With r2SCAN+rVV10, we obtain for a rutile TiO₂ supercell (8 formula units) containing 1 oxygen vacancy and 2 Al substituting for Ti (lowest-energy configuration found, (110) film under -1% biaxial strain, space group Cm, ideal rutile axes with a ≤ b) (remark: not checked against measurements) a lattice constant a of 4.528 Å, a lattice constant b of 4.528 Å, a lattice constant c of 2.924 Å, a volume per formula unit of 29.95 Å³ and a largest deviation of a cell angle from 90° of 2.7 degrees.
Calculations on boron- and yttrium-codoped wurtzite AlN, with 8.33% and 8.33% of cation sites occupied, respectively (σ = 0, single SQS configuration, Al₄₀B₄Y₄N₄₈) with PBEsol (remark: not checked against measurements) yield a lattice constant a of 3.143 Å and a lattice constant c of 4.953 Å.
Calculations on cubic rocksalt (B1) AlN with magnesium and titanium substituting 16.7% and 16.7% of the cations, respectively (σ = 0, single SQS configuration, Al₃₂Mg₈Ti₈N₄₈) with r2SCAN (remark: not checked against measurements) yield a lattice constant a of 4.122 Å.
Calculations on Li-In co-doped h-BN-like ZnO (4.17% Li, 4.17% In of cation sites), constrained to be planar (σ = 0, single SQS configuration, Zn₄₄Li₂In₂O₄₈) with r2SCAN+rVV10 (remark: not checked against measurements) yield a lattice constant a of 3.423 Å and a lattice constant c of 4.454 Å.
With PBEsol, we obtain for calcium- and silicon-codoped wurtzite AlN, with 8.33% and 8.33% of cation sites occupied, respectively ((0001) epitaxial film, +1% biaxial strain, alloy modeled by one Al₄₀Ca₄Si₄N₄₈ SQS) (remark: not checked against measurements) a lattice constant a of 3.180 Å and a lattice constant c of 5.004 Å.
Calculations on O-deficient orthorhombic Pca2_1 Hf₀.₅Zr₀.₅O₂ with uncompensated vacancies on 3.12% of the O sites ((001) epitaxial film, +2% biaxial strain, alloy modeled by one Hf₁₆Zr₁₆O₆₂ SQS) with LDA (remark: not checked against measurements) yield a lattice constant a of 5.299 Å, a lattice constant b of 5.098 Å and a lattice constant c of 4.922 Å.
Calculations on boron- and lanthanum-codoped wurtzite AlN, with 8.33% and 8.33% of cation sites occupied, respectively (σ = 0, single SQS configuration, Al₄₀B₄La₄N₄₈) with PBEsol (remark: not checked against measurements) yield a lattice constant a of 3.171 Å and a lattice constant c of 4.983 Å.
Calculations on h-BN-like Ga₀.₇₅Sc₀.₂₅N with 8.33% B substitution on the cation sublattice, layers constrained to be planar (σ = 0, single SQS configuration, Ga₃₂Sc₁₂B₄N₄₈) with r2SCAN (remark: not checked against measurements) yield a lattice constant a of 3.334 Å and a lattice constant c of 4.772 Å.
Calculations on polar orthorhombic (Pca21) ZrO2 with La on 6.25% of the cation sites and compensating vacancies on 1.56% of the O sites ((111) film at +1% biaxial strain, one quasi-random Zr30La2O63 cell) with LDA (remark: not checked against measurements) yield a lattice constant a of 5.256 Å, a lattice constant b of 5.061 Å and a lattice constant c of 5.095 Å.
Calculations on h-BN-like GaN with 4.17% B substitution on the cation sublattice, layers constrained to be planar (film constrained in plane to the (0001) net of the wurtzite phase, equibiaxial strain -3%, alloy modeled by one Ga₄₆B₂N₄₈ SQS) with PBEsol (remark: not checked against measurements) yield a lattice constant a of 3.061 Å and a lattice constant c of 5.956 Å.
Calculations on boron- and gadolinium-codoped wurtzite AlN, with 12.5% and 12.5% of cation sites occupied, respectively (σ = 0, single SQS configuration, Al₃₆B₆Gd₆N₄₈) with PBEsol (remark: not checked against measurements) yield a lattice constant a of 3.172 Å and a lattice constant c of 5.013 Å.
Calculations on beryllium- and zirconium-codoped wurtzite AlN, with 16.7% and 16.7% of cation sites occupied, respectively (σ = 0, single SQS configuration, Al₃₂Be₈Zr₈N₄₈) with r2SCAN+rVV10 (remark: not checked against measurements) yield a lattice constant a of 3.172 Å and a lattice constant c of 4.910 Å.
With PBEsol, we obtain for polar orthorhombic (Pca21) Hf0.5Zr0.5O2 with La on 6.25% of the cation sites and Ta on 6.25% of the cation sites (stress-free, one quasi-random Hf14Zr14La2Ta2O64 cell) (remark: not checked against measurements) a lattice constant a of 5.263 Å, a lattice constant b of 5.072 Å and a lattice constant c of 5.090 Å.
Calculations on the polar Pca2₁ phase of HfO₂ with 12.5 cat.% Al and compensating vacancies on 3.12% of O sites, the Al filling adjacent cation planes perpendicular to b in turn (relaxed lattice, Hf₂₈Al₄O₆₂ simulation cell) with r2SCAN+rVV10 (remark: not checked against measurements) yield a lattice constant a of 5.212 Å, a lattice constant b of 4.959 Å and a lattice constant c of 5.036 Å.
Calculations on the Ruddlesden-Popper phase Ca₂ZrO₄ ((001) film under 0% biaxial strain, Pbca, axes of the ideal Ruddlesden-Popper cell with a ≤ b) with PBEsol (remark: not checked against measurements) yield a lattice constant a of 4.042 Å, a lattice constant b of 4.042 Å, a lattice constant c of 11.757 Å, a volume per formula unit of 96.05 Å³ and a mean bond angle at the anions that join octahedra of 146.9 degrees.
Calculations on h-BN-like AlN with 16.7% La substitution on the cation sublattice, layers constrained to be planar (σ = 0, single SQS configuration, Al₄₀La₈N₄₈) with LDA (remark: not checked against measurements) yield a lattice constant a of 3.437 Å and a lattice constant c of 4.400 Å.
With r2SCAN+rVV10, we obtain for the 180° domain wall parallel to (112̄0) in Al₀.₈₃₃Sc₀.₀₈₃B₀.₀₈₃N (wurtzite, P6_3mc) (armchair-type inversion domain boundary, one disorder realization with 240 sites) a lattice constant a (of a single domain) of 3.102 Å and a lattice constant c (of a single domain) of 4.921 Å.
With r2SCAN+rVV10, we obtain for cubic rocksalt (B1) GaN with zinc and niobium substituting 25% and 12.5% of the cations, respectively (σ = 0, single SQS configuration, Ga₃₀Zn₁₂Nb₆N₄₈) (remark: not checked against measurements) a lattice constant a of 4.282 Å.
Calculations on wurtzite-type ZnO substituted with sodium on 4.17% of the cation sites and compensating oxygen vacancies on 2.08% of the oxygen sites (σ = 0, single SQS configuration, Zn₄₆Na₂O₄₇) with r2SCAN+rVV10 (remark: not checked against measurements) yield a lattice constant a of 3.244 Å and a lattice constant c of 5.210 Å.
With r2SCAN+rVV10, we obtain for AlN (wurtzite), Lu content 8.33% of cation sites ((0001) epitaxial film, +3% biaxial strain, alloy modeled by one Al₄₄Lu₄N₄₈ SQS) (remark: not checked against measurements) a lattice constant a of 3.251 Å and a lattice constant c of 4.895 Å.
Calculations on wurtzite AlN with Y on 8.33% of the cation sites ((0001) film at +2% biaxial strain, one quasi-random Al44Y4N48 cell) with LDA (remark: not checked against measurements) yield a lattice constant a of 3.212 Å and a lattice constant c of 4.905 Å.
Calculations on GaN in the wurtzite structure with 4.17% of its cations and 4.17% of its nitrogen atoms removed to form compensating vacancies (relaxed lattice, Ga₄₆N₄₆ simulation cell) with r2SCAN yield a lattice constant a of 3.195 Å and a lattice constant c of 5.210 Å.
Calculations on rock salt GaN with Si on 6.25% of the cation sites and compensating vacancies on 2.08% of the cation sites (stress-free, one quasi-random Ga44Si3N48 cell) with LDA (remark: not checked against measurements) yield a lattice constant a of 4.166 Å.
Calculations on wurtzite-phase ZnO with an uncompensated oxygen vacancy concentration of 2.08% of O sites (relaxed lattice, Zn₄₈O₄₇ simulation cell) with PBEsol (remark: not checked against measurements) yield a lattice constant a of 3.219 Å and a lattice constant c of 5.197 Å.
Calculations on polar orthorhombic (Pca21) Hf₀.₅Zr₀.₅O₂ with Al on 6.25% of the cation sites and Ta on 6.25% of the cation sites (σ = 0, single SQS configuration, Hf₁₄Zr₁₄Al₂Ta₂O₆₄) with PBEsol (remark: not checked against measurements) yield a lattice constant a of 5.243 Å, a lattice constant b of 4.996 Å and a lattice constant c of 5.032 Å.
Calculations on Al₀.₈₃Sc₀.₁₇N (wurtzite), Y content 8.33% of cation sites (σ = 0, single SQS configuration, Al₃₆Sc₈Y₄N₄₈) with HSE06 (remark: not checked against measurements) yield a lattice constant a of 3.247 Å and a lattice constant c of 5.028 Å.
With LDA, we obtain for h-BN-like Al₀.₈₃Sc₀.₁₇N with 2.08% La substitution on the cation sublattice, layers constrained to be planar (σ = 0, single SQS configuration, Al₃₉Sc₈LaN₄₈) (remark: not checked against measurements) a lattice constant a of 3.365 Å and a lattice constant c of 4.208 Å.
With r2SCAN+rVV10, we obtain for hexagonal layered AlN with the atomic layers fixed flat (wz (0001) in-plane lattice, ε∥ = -3%) (remark: not checked against measurements) a lattice constant a of 3.011 Å and a lattice constant c of 4.570 Å.
Calculations on cubic rocksalt (B1) GaN with calcium and zirconium substituting 16.7% and 16.7% of the cations, respectively (σ = 0, single SQS configuration, Ga₃₂Ca₈Zr₈N₄₈) with PBEsol (remark: not checked against measurements) yield a lattice constant a of 4.505 Å.
With r2SCAN+rVV10, we obtain for h-BN-like Al₀.₆₇Sc₀.₃₃N with 8.33% Y substitution on the cation sublattice, layers constrained to be planar (film constrained in plane to the (0001) net of the wurtzite phase, equibiaxial strain -1%, alloy modeled by one Al₂₈Sc₁₆Y₄N₄₈ SQS) (remark: not checked against measurements) a lattice constant a of 3.293 Å and a lattice constant c of 4.621 Å.
With r2SCAN, we obtain for wurtzite ZnO with Be on 25% of the cation sites ((0001) film at -1% biaxial strain, one quasi-random Zn36Be12O48 cell) (remark: not checked against measurements) a lattice constant a of 3.067 Å and a lattice constant c of 5.034 Å.
Calculations on GaN (wurtzite), In content 16.7% of cation sites (σ = 0, single SQS configuration, Ga₄₀In₈N₄₈) with LDA (remark: not checked against measurements) yield a lattice constant a of 3.211 Å and a lattice constant c of 5.225 Å.